DFT results

ZnIr4Zr in F-43m, pressurized to 6 GPa by DFT-LDA -> average DOS within approximately ±0.2 eV of the Fermi level 0.770 states/eV per atom
iron monoaluminide (FeAl) in Pm-3m, +2.4% (001) biaxial strain by DFT (PBE) -> magnetic moment per atom 0.36 Bohr magnetons per atom